Calculated properties

In3SbSeS in Cmcm by PET-OMAD-S (machine-learned potential) (remark: doubtful: the cell and its end members may not have kept one structure) -> mixing enthalpy with respect to I4/mmm In3SbSe2 and I4/mmm In3SbS2 0.348 meV atom⁻¹
In6Sb2SeS3 in Amm2 by TM (remark: doubtful: it includes the strain energy of another functional's geometry) -> mixing enthalpy with respect to I4/mmm In3SbSe2 and I4/mmm In3SbS2 1.231 meV atom⁻¹